DFT results

- Si9O4N6 in P2_1, #4, neutral vacant N site (Va_N), N-rich: r²SCAN defect formation energy 5.7 eV
- SrCaPb2O6 in R3, neutral O vacancy, O-rich: r²SCAN defect formation energy 2.4 eV
- Li4Ca2Si2S3 in R-3m, neutral S vacancy, S-rich: r²SCAN defect formation energy 5.2 eV
- Ca3LaH9 in Cm, neutral La vacancy, La-rich: r²SCAN defect formation energy 6.0 eV
- Tl2LaCl5 in Pnma, #62, neutral vacant Cl site (Va_Cl), Cl-rich: r2SCAN+rVV10 defect formation energy 4.2 eV
- CaGd3Tb4N8 in R-3m, #166, neutral vacant N site (Va_N), N-rich: r²SCAN defect formation energy 0.4 eV
- HfZrC in Imma, #74, neutral vacant C site (Va_C), C-rich: r²SCAN defect formation energy 3.5 eV
- MgMo3S4 in P-1, #2, neutral vacant S site (Va_S), S-rich: r2SCAN+rVV10 defect formation energy 3.7 eV
- MgAl2HfN4 in R-3m, #166, neutral vacant N site (Va_N), N-rich: r²SCAN defect formation energy 4.3 eV
- Sc3InO6 in Ia-3, #206, neutral vacant O site (Va_O), O-rich: r²SCAN defect formation energy 5.5 eV
- SrB5C2N3 in Cmcm, #63, neutral vacant N site (Va_N), N-rich: r²SCAN defect formation energy 6.2 eV
- ZrNb2C2 in R-3m, #166, neutral vacant C site (Va_C), C-rich: r²SCAN defect formation energy 2.6 eV